With PBEsol, we obtain for InGa4AlSb6 (No. 156) (remark: without LO-TO splitting) a maximum zone-center phonon frequency (no LO-TO splitting) of 317 cm-1.

Calculations on BaSrAu (No. 10) with HSE06 (remark: doubtful) yield an enthalpy of mixing ΔH_mix from the P-3m1 end members Ba2Au and Sr2Au of 2.377 meV per atom.